r2SCAN+rVV10 with HSE06 band edges gives Fd-3m HfW2(111) on C2/m MnPS3(001) (remark: this method failed a lab check: a barrier's change between two metals on one substrate) a barrier height ΦBn of 1.79 eV and a barrier height ΦBp of 1.19 eV. r2SCAN+rVV10 gives the rhombohedral SrCN₂(011̄2)/tetragonal CuInSe₂(110) interface a work of separation (WoS) of 0.704 J/m², a shortest film–substrate distance of 2.12 Å and a dipole-induced potential shift at the interface of -2.28 eV. r2SCAN+rVV10 gives Fm-3m Cu(100) on I-42m Cu2WS4(001) a shortest film–substrate distance of 2.23 Å and a dipole-induced potential shift at the interface of -0.0280 eV. r2SCAN+rVV10 predicts that the tetragonal VNi₃(001)/tetragonal AlInAs₂(100) [zincblende (110)] interface (remark: this method failed a lab check: work of separation) has a work of separation (WoS) of 2.86 J/m². r2SCAN+rVV10 predicts that F-43m ZnTe(111)A on P-3m1 SrZn2As2(0001), fit 2 has a work of separation (WoS) of 0.771 J/m², a shortest film–substrate distance of 2.62 Å and a dipole-induced potential shift at the interface of -0.210 eV. r²SCAN predicts that Ti₃Zr on an a-HfO₂ substrate (remark: a learned potential made the glass) has a work function of the metal surface exposed by separating the interface of 3.56 eV and a rigid work of separation of 3.86 J/m². r2SCAN+rVV10 with HSE06 band edges predicts that cubic LuNiSb(110) on a cubic HfO₂(110) substrate has a VBO (film relative to the substrate) of 4.55 eV and a CBO (film relative to the substrate) of -0.535 eV. r2SCAN, for its lowest face gives C15b ZrNi₅ a surface formation energy per unit area of 2.32 J/m² and an electron work function of 4.75 eV.